Calculated properties

We ran r²SCAN on Hf10Ge7 in P-31m and found that its states at the Fermi level is 0.43 per eV per atom.